First-principles data

- BaBiCoO4 (No. 14): r2SCAN+U net magnetic moment μ 0.00 μB per atom
- LiAlSnO4 (Imma): DFT (r2SCAN) atomic volume 10.3 Å³/atom
- C15 ZrMo2 (Fd-3m), (111) surface: DFT (PBE) work function 3.17 eV
- Ba3CaTb8Pd4O20 (I4): r2SCAN, harmonic lowest zone-center optical phonon frequency from r2SCAN (imaginary modes shown as negative) 69 cm⁻¹, r2SCAN maximum zone-center phonon frequency without the nonanalytic correction 719 cm⁻¹, DFT (r2SCAN) frequency of the lowest-lying period-doubling lattice mode (imaginary taken as negative) 53 cm⁻¹, phonon ω_min (r2SCAN, negative if imaginary, else 0) 0 cm⁻¹, highest lattice vibrational frequency from the r2SCAN meta-GGA 721 cm⁻¹, mode-averaged phonon frequency ω_avg from the r2SCAN meta-GGA 283 cm⁻¹
- SrSn2Br6 (C2/m): hybrid DFT (HSE06) calculated E_gap 3.48 eV
- (110)-oriented SmCoSi2 surface (No. 63): DFT (r2SCAN) DFT-r2SCAN adsorption energy of atomic hydrogen -0.33 eV
- MgSnI4 (No. 12): DD-r2SCANH with spin-orbit coupling excess of the smallest direct bandgap over the fundamental bandgap at the DD-r2SCANH level 0.15 eV
- (100)-oriented TlMgF3 surface (No. 221): DFT (r2SCAN) E_surf 0.44 J m⁻²
- Ce(NH2)N (No. 2), no spin: r2SCAN+rVV10 atomic volume 10.3 Å³/atom
- Cd3PCl3 (No. 164): r2SCAN+rVV10 ρ 4.40 g/cm^3, decomposition energy (negative if stable) 4 meV per atom, atomisation energy per atom 2.61 eV atom⁻¹; vs measured: Cd3PCl3 (trigonal, P-3): density = 4.4 g/cm³ (powder, measured density)
- KNa2PO4 (I-42m): DFT (r2SCAN) atomic volume 13.8 Å³/atom
- (10-12)-oriented CaBeSi surface (No. 194): DFT (r2SCAN) E_surf 1.18 J m⁻²
- LiBa2I5 (I4/mcm), (001) surface: r2SCAN+rVV10 ionization energy 5.26 eV
- LaY2O3Br3 (No. 12): DFT (r2SCAN) net magnetic moment μ 0.00 μB per atom
- tetragonal BiOBr: G0W0 with the Wannier-Mott model (from r2SCAN) (remark: estimated for the indirect exciton, with the direct one at 3.83 eV, and with the binding by the Wannier-Mott model) calculated optical energy gap from BSE on top of G0W0 3.43 eV; vs measured: band gap = 2.7 eV
- MoS2: monolayer MoS2 with 2 O and 1 H added, and 1 Mo removed, structure 7f23a3: our DFT code (PBEsol) total energy change from the initial state -0.35 eV
- Si: silicon with 2 Na and 1 H added, and 1 Si removed, in charge state −1, structure 66771f: our DFT code (PBEsol) total energy change from the initial state 0.65 eV
- PoO2 (No. 225): r2SCAN+rVV10 ρ 9.95 g/cm^3, decomposition energy (negative if stable) 55 meV per atom, atomisation energy per atom 3.82 eV atom⁻¹; vs measured: density = 8.9 g/cm³ (cubic, 298 K)
- ZrPt (Pmma), (011) surface: r2SCAN+rVV10 work function 3.76 eV
- InSe containing 10^17.5 Cd atoms/cm³, grown at 650 °C and anion richness 1 (0 = anion-poor, 1 = anion-rich): VASP (PBEsol) log10 of the hole concentration in cm⁻³ 14.40, thermal ionisation energy of the acceptor 0.0251 eV, dopant supersaturation -0.0763 eV
- Ca3PCl3 (Pm-3m): hybrid DFT (HSE06) calculated E_gap 2.75 eV
- Cs2LiScBr6 (No. 164), ion: Bi3+: r2SCAN with spin-orbit coupling, ΔSCF Stokes shift of the Bi³⁺ emission 0.22 eV
- V7Pt (No. 139): DFT (PBE) formation energy per atom -0.24 eV atom⁻¹
- BaCu2S2 (No. 139): r2SCAN+rVV10 formation energy per atom -1.14 eV atom⁻¹